| Compound | Space group | Functional | Partial DOS of Sr 4d states at EF per eV and Sr atom | Partial DOS of Ca 3d states at EF per eV and Ca atom | Partial DOS of In 5s states at EF per eV and In atom | Partial DOS of In 5p states at EF per eV and In atom |
|---|---|---|---|---|---|---|
| rhombohedral CaIn4Mg2Sr | R-3m, #166 | r2SCAN | 0.46 | 0.39 | 0.049 | 0.34 |